Computed values

At the ωB97X-D3(BJ) level, the gas-phase ligand exchange TaH(CH3)2Cl2 + BH3 → TaH2(CH3)Cl2 + BH2CH3 shows a r(Ta–H) for the bond formed in the first product of 1.75 Å, a Ta–H Mayer bond order in the first product (new bond) of 0.99, a Hirshfeld charge of Ta in the first product of 0.59 e, a length of the newly formed B–C bond in the second product of 1.56 Å, a Mayer bond order between the newly bonded B and C atoms in the second product of 1.16 and a B Hirshfeld charge (product 2) of 0.18 e.